| compound | space group | case | theory | result |
|---|---|---|---|---|
| LaP₄ScZr₂ | P2₁/m | (2+2) SL | GGA-PBEsol | ΔHf -1.47 eV/atom |
| SrAsH | R3m | - | HSE | directionally averaged hole effective mass (harmonic mean) 0.273 m_0 |